Ba2V2Se2OF2 [I4/mmm] | hybrid DFT (HSE06) (remark: not the ground state) | shear modulus (Hill average) 41.50 GPa | Young's modulus (Hill average) 103.1 GPa | elastic constant C11 151.5 GPa | elastic constant C12 49.23 GPa | elastic constant C13 41.02 GPa | elastic constant C33 74.11 GPa
BaPdSi3 [Fmm2] | DFT (r2SCAN) | density of states within about 0.4 eV of the Fermi level 0.333 states/eV per atom
NiRu3 [C2/m] | DFT (LDA) (remark: doubtful: it includes the strain energy of another functional's geometry) | formation energy 0.17 eV per atom
Zr7Mo [P4/mmm], constrained to the Ta7Mo lattice | DFT (r2SCAN) | density of states within about 0.2 eV of the Fermi level 1.202 states/eV per atom
Nb3CN2 [Ima2] | DFT (LDA) | density of states within about 0.4 eV of the Fermi level 0.288 states/eV per atom
BeCu2Cl4 [I-42m] | PET-OMat-S+D3(BJ) (machine-learned potential) | shear modulus (Hill average) 12.11 GPa | Young's modulus (Hill average) 32.55 GPa | elastic constant C11 43.82 GPa | elastic constant C12 23.22 GPa | elastic constant C13 34.02 GPa | elastic constant C33 53.29 GPa
Ca3CdO4 [Pmmm], (001) plane strained biaxially by -0.5% | PET-OMAD-S+D3(BJ) (machine-learned potential) | volume 12.9 Å³ per atom
Ge3Te [P4/mmm] | DFT (r2SCAN) | volume 22.8 Å³ per atom
AuCuSc2O4 [P-6m2], at 4 GPa | hybrid DFT (HSE06) | theoretical smallest direct gap 3.094 eV
BaSr3Mg2P4 [Cm] | DFT (PBEsol) | hole mass (harmonic mean over directions) 0.514 m_e | highest zone-centre vibration of the computed cell 319.6 cm⁻¹
Ru2Pt [C2/c] | r2SCAN+rVV10 | volume 13.9 Å³ per atom
PdFe8 [I4/mmm] | PET-OMat-S (machine-learned potential) | formation energy 0.03 eV per atom